First-principles data

Formula & Space group & System & Functional & Remark & Substitutional energy [eV] \\
\hline
ZnCN$_2$ (zinc cyanamide) & No. 5 & Se$_{\mathrm{N}}$ defect, substitution level 1/16 & HSE06 & - & 2.45 \\
SrHg$_2$In$_2$ & No. 139 & Cd$_{\mathrm{In}}$ defect, substitution level 1/10 & PBEsol & - & 0.07 \\
NaLa2RuO6 & P21/c & Re substituting for Ru, 1 in 4 & MS0 & not the ground state; doubtful: it includes the strain energy of another functional's geometry & -1.32 \\
ordered Ga$_{0.75}$Al$_{0.25}$P$_{0.75}$As$_{0.25}$ & No. 25 & O$_{\mathrm{P}}$ defect (site 3 of 6), substitution level 1/12 & r2SCAN & - & -0.26 \\
SbTe & P-3m1 & Cr substituting for Sb (site 3 of 3), 1 in 18 & PET-OMat-S+D3(BJ) (machine-learned potential) & - & 0.93 \\
LaY$_2$AlC & No. 10 & Zr$_{\mathrm{La}}$ defect, substitution level 1/6 & WC & doubtful: it includes the strain energy of another functional's geometry & -0.72 \\
RuAsSe & No. 4 & Bi$_{\mathrm{As}}$ defect (site 1 of 2), substitution level 1/12 & r2SCAN+D3(BJ)-ATM & doubtful: it includes the strain energy of another functional's geometry & 1.47 \\
Ca2Pt4GaSi3 & C222 & Al substituting for Si (5-fold site), 1 in 9 & SevenNet-l3i5 (machine-learned potential) & - & -0.11 \\
BaCu$_2$O$_2$ & No. 141 & Zr$_{\mathrm{Cu}}$ defect, substitution level 1/12 & PBEsol & - & 0.08 \\
ordered Cd$_{0.5}$Hg$_{0.5}$S$_{0.25}$Se$_{0.75}$ & No. 6 & Cl$_{\mathrm{Se}}$ defect (site 1 of 3), substitution level 1/12 & PBEsol & - & -0.10 \\
Cs$_2$PdS$_2$ & No. 71 & P$_{\mathrm{S}}$ defect, substitution level 1/14 & r2SCAN & - & 1.69 \\
PdFeCl4 & I-4 & Al substituting for Fe, 1 in 4 & r2SCAN+rVV10 & - & -2.29 \\
2H-molybdenum diselenide & No. 194 & Y$_{\mathrm{Mo}}$ defect, substitution level 1/8 & LDA & doubtful: it includes the strain energy of another functional's geometry & 0.66 \\
Mg$_2$PdO$_4$ & No. 74 & Ca$_{\mathrm{Mg}}$ defect (6-fold site), substitution level 1/16 & vdW-DF-C09 & doubtful: it includes the strain energy of another functional's geometry & -0.04 \\
TaAs (tantalum arsenide) & No. 109 & W$_{\mathrm{Ta}}$ defect, substitution level 1/18 & PET-MAD-S 1.6 (machine-learned potential) & - & 1.53 \\
Ga$_5$N$_2$As$_2$Sb & No. 160 & Si$_{\mathrm{As}}$ defect (site 1 of 2), substitution level 1/8 & HSE06 & doubtful: it includes the strain energy of another functional's geometry & 1.37 \\
Hf$_3$Si$_2$ & No. 127 & Bi$_{\mathrm{Si}}$ defect, substitution level 1/12 & PBEsol & - & 2.52 \\
Nb$_3$S$_4$ & No. 176 & Li$_{\mathrm{Nb}}$ defect, substitution level 1/12 & OFR2 & doubtful: it includes the strain energy of another functional's geometry & 0.42 \\
orthorhombic perovskite scandium aluminate & - & Mn$_{\mathrm{Al}}$ defect, substitution level 1/8 & r2SCAN & - & 3.54 \\
BaS$_2$ (barium disulfide) & No. 15 & Se$_{\mathrm{S}}$ defect, substitution level 1/16 & PBEsol+D3 & doubtful: it includes the strain energy of another functional's geometry & 0.55 \\
chalcopyrite ZnGeAs2 & I-42d & B substituting for Ge, 1 in 8 & HSE06 & doubtful: it includes the strain energy of another functional's geometry & 1.49 \\
TiPo & No. 194 & Mn$_{\mathrm{Ti}}$ defect, substitution level 1/18 & PBEsol & - & 1.00 \\
Ba$_2$Au$_4$Ga$_3$Sb & No. 115 & Sn$_{\mathrm{Sb}}$ defect, substitution level 1/4 & HSE06 & - & 0.00 \\
ordered Hf$_{0.75}$Ti$_{0.25}$Se$_2$ & No. 164 & P$_{\mathrm{Se}}$ defect (site 3 of 4), substitution level 1/24 & rVV10 & - & 1.40 \\
CuAu-ordered copper indium sulfide & - & Re$_{\mathrm{In}}$ defect, substitution level 1/8 & r2SCAN & - & 2.89 \\
TiMo$_5$IrAg & No. 25 & Au$_{\mathrm{Ag}}$ defect, substitution level 1/4 & MS0 & doubtful: it includes the strain energy of another functional's geometry & -1.17 \\
D03 Fe$_3$Ga & No. 225 & Os$_{\mathrm{Fe}}$ defect (next to 8 Fe), substitution level 1/24 & PBEsol & - & 1.14 \\
Pt$_2$PdAl & No. 127 & Zn$_{\mathrm{Al}}$ defect, substitution level 1/8 & PBEsol & - & 1.39 \\
CoAlSi & No. 216 & Ga$_{\mathrm{Co}}$ defect, substitution level 1/8 & SOGGA & - & 1.01 \\
Ag$_3$PS$_4$ (silver thiophosphate) & No. 31 & Cr$_{\mathrm{P}}$ defect, substitution level 1/4 & LDA & doubtful: it includes the strain energy of another functional's geometry & -0.14 \\
hexagonal perovskite Ba$_5$Nb$_4$O$_{15}$ & - & Mn$_{\mathrm{Nb}}$ defect (3-fold site), substitution level 1/4 & r2SCAN & doubtful & 5.55 \\
LaRhAsO & No. 129 & Pb$_{\mathrm{As}}$ defect, substitution level 1/8 & r2SCAN+SOC & - & 1.15 \\